First-principles data

Mg2Zn3Al2, (010) film, about 10 Å thick (on the ordered crystal's own axes), with Hg for the outermost Mg
functional: hybrid DFT (HSE06)
computed band gap: 0.0 eV

Sc5Co (C2/m), (100) surface, 20.3 Å film
functional: r2SCAN+rVV10
surface energy: 1.3 J/m2